Computed values

GGA-PBEsol run on NiRu (space group Pm-3m) finished: atomic volume = 11.9 Å³ per atom